DFT results

Within rev-vdW-DF2//r²SCAN+rVV10, the reaction O-Co(iPr-amd)* + HCOOH → O-Co(O2CH)* + HiPr-amd (co-reactant's ligand exchange; following O-H* + Co(iPr-amd)2 → O-Co(iPr-amd)* + HiPr-amd; the grafted Co is bonded to one O and one OH of the surface; iPr-amd = N,N'-diisopropylacetamidinato) on α-cristobalite SiO₂(101) with 4.9 single Si-OH groups per nm² (slab model with a 1.63 nm² lateral cell) (remark: not checked against measurements; the reference surface isn't in its lowest form; the reference surface relaxed to a lower form) is found to have an adsorption energy before reaction (negative if bound) of -0.68 eV, an energy of the separated products relative to the separated reactants of 0.34 eV, a reaction energy ΔE, separated reactants → separated products, at the most favorable site found of 0.09 eV, an energy change from separated reactants to products still adsorbed on the surface of -1.31 eV and a desorption energy of the volatile product of 1.64 eV.
Within r²SCAN+rVV10, the reaction Ta(NMe2)5 → Ta(NMe2)4* + NMe2* (dissociative adsorption) on clean copper (111) surface (slab model with a 0.88 nm² lateral cell) (remark: not checked against measurements) is found to have an adsorption energy before reaction (negative if bound) of -1.31 eV and an energy change on going from the separated reactants to the product of -0.81 eV.
Within RPBE//r²SCAN+rVV10, the reaction PH2C(CH3)3(g) → PH2* + C(CH3)3* (dissociative adsorption; the two halves go to the two atoms of one dimer) at whichever two nearby dimer atoms give the lowest path (bare Ge and bare Ge) on clean Ge(001)-(2×1) (slab model with a 2.56 nm² lateral cell) (remark: not checked against measurements) is found to have an adsorption energy before reaction (negative if bound) of -0.47 eV and an energy change on going from the separated reactants to the product of -0.78 eV.
The reaction ZrCp(NMe2)3 → Zr(C5H5)(NMe2)2* + NMe2* (dissociative adsorption) on monoclinic-phase HfO₂(1̄11) with no adsorbates (slab model with a 1.31 nm² lateral cell) was studied in HSE06-D3(BJ)//r²SCAN+rVV10 (remark: not checked against measurements; a more strongly bound state lies off this path), where its adsorption energy before reaction (negative if bound) equals -3.06 eV.
Within r²SCAN+rVV10, the reaction CCTBA → CO* + C11H10Co2O5* (dissociative adsorption) on bare TiN(100) surface (slab model with a 1.16 nm² lateral cell) (remark: not checked against measurements; a bond of the adsorbed molecule has already changed) is found to have an adsorption energy before reaction (negative if bound) of -2.86 eV.
The reaction O-H* + Ti(NMe2)4 → O-Ti(NMe2)3* + HNMe2 (first ligand exchange) on hydroxylated MgO(111), with 13.1 bridging OH per nm² (simulation box cross-sectional area: 0.91 nm2) was studied in RPBE//r²SCAN+rVV10 (remark: not checked against measurements), where its reactant adsorption energy (negative if bound) equals 0.66 eV, its reaction energy with reactants and products at infinite separation equals 0.44 eV, its ΔE_rxn (separated reactants → separated products, best site found) equals 0.73 eV, its relative energy of the adsorbed product state before desorption (separated reactants = 0) equals 1.72 eV and its energy of desorption of the volatile reaction product equals -1.28 eV.
The reaction B-N-H* + SiH2Cl2 → B-N-SiH2Cl* + HCl (next cycle's ligand exchange; following N-H* + BCl3 → N-BCl2* + HCl and then N-BCl2* + NH3 → N-BCl(NH2)* + HCl and then N-BCl(NH2)* + NH3 → N-B(NH2)2* + HCl; the grafted B is bonded to one NH of the surface) on β-Si₃N₄(0001) slab with 6.0 NH₂ and 6.0 NH surface sites per nm² (simulation box cross-sectional area: 1.50 nm2) was studied in RPBE//r²SCAN+rVV10 (remark: not checked against measurements), where its reactant adsorption energy (negative if bound) equals 0.18 eV, its reaction energy with reactants and products at infinite separation equals 0.64 eV, its ΔE_rxn (separated reactants → separated products, best site found) equals 0.41 eV, its relative energy of the adsorbed product state before desorption (separated reactants = 0) equals 0.03 eV and its energy of desorption of the volatile reaction product equals 0.61 eV.
Within r²SCAN+rVV10, the reaction Fe(CO)5 → Fe(CO)4* + CO (neutral ligand's displacement) on hydroxylated α-Al2O3(0001), with 15.3 bridging OH per nm² (1.37 nm² cell) (remark: not checked against measurements) is found to have an adsorption energy before reaction (negative if bound) of -0.58 eV, an energy of the separated products relative to the separated reactants of 0.68 eV, an energy change from separated reactants to products still adsorbed on the surface of 0.44 eV and a desorption energy of the volatile product of 0.24 eV.
The reaction O-H* + Zr(MeCp)2Me(OMe) → O-Zr(MeCp)2(OMe)* + CH4 (first ligand exchange) on hydroxylated monoclinic ZrO₂(1̄11), with 4.5 bridging OH per nm² (simulation box cross-sectional area: 1.33 nm2) was studied in RPBE//r²SCAN+rVV10 (remark: not checked against measurements; includes a rearrangement of the surface), where its reactant adsorption energy (negative if bound) equals 1.02 eV.
The reaction N2H4(g) → NH2* + NH2* (dissociative adsorption; NH2 goes to the N atom and NH2 to the In atom) at two bonded surface atoms (bare In and bare N) on bare InN(101̄0) surface (slab model with a 1.61 nm² lateral cell) was studied in rev-vdW-DF2//r²SCAN+rVV10 (remark: not checked against measurements), where its adsorption energy before reaction (negative if bound) equals -1.74 eV and its energy change on going from the separated reactants to the product equals -1.98 eV.
Within HSE06-D3(BJ)//r²SCAN+rVV10, the reaction H2O(g) → OH* + H* (dissociative adsorption; OH goes to the Ga atom and H to the P atom) at two bonded surface atoms (bare Ga and bare P) on clean (110) surface of GaP (simulation box cross-sectional area: 1.25 nm2) (remark: not checked against measurements) is found to have a reactant adsorption energy (negative if bound) of -1.04 eV and a relative energy of the product (non-interacting reactants taken as zero) of -0.73 eV.
Within r²SCAN+rVV10, the reaction O-TaCl4* + H2O → O-TaCl3(OH)* + HCl (co-reactant's ligand exchange; following O-H* + TaCl5 → O-TaCl4* + HCl; the grafted Ta is bonded to one O of the surface; one surface proton has also moved) on a-Ta₂O₅ (4.7 OH/nm²) (simulation box cross-sectional area: 1.27 nm2) (remark: not checked against measurements; one patch of a glass that a learned potential made; the reference surface relaxed to a lower form) is found to have a reactant adsorption energy (negative if bound) of -0.99 eV, a reaction energy with reactants and products at infinite separation of 0.30 eV, a ΔE_rxn (separated reactants → separated products, best site found) of -0.03 eV, a relative energy of the adsorbed product state before desorption (separated reactants = 0) of -0.17 eV and an energy of desorption of the volatile reaction product of 0.46 eV.
Within r²SCAN+rVV10, the etch step (*GeH)(*Si)2Si(OH) + HBr(g) → (*GeH)(*Si)2SiBr + H2O(g) (HBr replacing OH) on Si₀.₅Ge₀.₅(100) with each Si–Ge dimer capped by OH at Si and H at Ge, alternating sides along the row (central Si, starting bonds to O/Si/Si/Ge = 1.66/2.35/2.36/2.47 Å, dissociation of the 1.66 Å bond, 1.22 nm² per cell) (remark: not checked against measurements; one random arrangement of the alloy) is found to have a reactant adsorption energy (negative if bound) of -0.46 eV, a ΔE_rxn with reactants and products at infinite separation of -0.31 eV, a relative energy of the adsorbed product state (separated reactants = 0) of -0.71 eV and an E_des of the gaseous product of 0.41 eV.
The reaction Ga(C2H5)3(g) → Ga(C2H5)2* + C2H5* (dissociative adsorption; Ga(C2H5)2 goes to the As atom and C2H5 to the Ga atom) at the two atoms of one dimer (bare Ga and bare As) on clean GaAs(001)-c(4×4)α (the dimer is the middle one of its block, 1.28 nm² cell) was studied in HSE06-D3(BJ)//r²SCAN+rVV10 (remark: not checked against measurements), where its adsorption energy before reaction (negative if bound) equals -1.11 eV and its energy change on going from the separated reactants to the product equals -1.88 eV.
The reaction GeH2(g) + Cl* → GeH2Cl* (insertion in a surface bond) at a surface Si atom on Cl:Si(111) surface (simulation box cross-sectional area: 1.15 nm2) was studied in r²SCAN+rVV10 (remark: not checked against measurements), where its reactant adsorption energy (negative if bound) equals -0.34 eV and its relative energy of the product (non-interacting reactants taken as zero) equals -1.84 eV.
The ligand transfer F* + CH3COOH → CH3COO* + HF, which hands CH3COO to a top Hf atom (originally bonded to 6 F) on (100) facet of HfF₄ (periodic surface cell, 1.52 nm² in area) was studied in ωB97M-V//r²SCAN+rVV10 (remark: not checked against measurements), where its adsorption energy before reaction (negative if bound) equals -1.91 eV, its reaction energy with products still adsorbed, relative to the separated reactants equals -1.08 eV and its reaction energy from the separated reactants to the separated products, in the surface's lowest form found equals -0.86 eV.